DFT results

Crystal & Symmetry & System & Functional & Phonon thermal conductivity in the a direction inside one 100 nm grain [W/mK] & Lattice thermal conductivity along the b axis within a single 100 nm grain [W/mK] & Single-grain lattice thermal conductivity κ$_{l}$ (c axis, 100 nm grain) [W/mK] \\
\hline
layered perovskite K$_{2}$NiF$_{4}$ & - & at 300 K & r²SCAN+U & 2.7 & 2.7 & 1.4 \\
CdIn4Sb4Se & R3m & at 300 K & r²SCAN+rVV10 & 3.3 & 3.3 & 2.2 \\